Calculated properties

Q: What does r²SCAN give for the (110) facet of Cu2TiO3 in P4/mmm, no. 123?
A: The surface energy is 0.15 J/m2.